wurtzite AlN in P63mc, Li on Al's site next to O on N's site, charge 0, spin 1/2, about Cs symmetry, nucleus: Li with 3 N at 1.92 to 2.35 Å and 1 O at 2.03 Å, part of the defect, 2.35 Å from the atom with the most spin by r2SCAN on HSE06 geometries (remark: the sign means little, as η is near 1) => ⁷Li quadrupole coupling constant (QCC) -0.33 MHz